rock salt GaN with Mg on 12.5% of the cation sites and W on 4.17% of the cation sites, stress-free, one quasi-random Ga40Mg6W2N48 cell | r2SCAN+rVV10 | ECN of Ga 5.8 | average bond length of Ga 2.104 Å | ECN of Mg 5.9 | average bond length of Mg 2.181 Å | ECN of W 5.2 | average bond length of W 1.994 Å
Be+Sn co-substituted GaN in the zinc blende structure (cation site fractions: Be 8.33%, Sn 8.33%), 0 GPa, Ga40Be4Sn4N48 quasirandom supercell, single configuration | r2SCAN+rVV10 | ECN of Ga 4.0 | average bond length of Ga 1.945 Å | ECN of Sn 4.0 | average bond length of Sn 2.047 Å | ECN of Be 4.0 | average bond length of Be 1.816 Å